Calculated properties

crystal & space group & system & theory & remark & result \\
\hline
Rb$_{2}$Bi$_{3}$ & Fmmm & - & PET-OMat-S (machine-learned potential) & without LO-TO splitting & highest phonon wavenumber at q = 0 (without LO–TO splitting) 113 1/cm \\
Sb$_{4}$As$_{3}$I$_{3}$ & Cm & +4.5% uniaxial strain along [001] & DFT (LDA) & - & calculated band gap 0.00 eV \\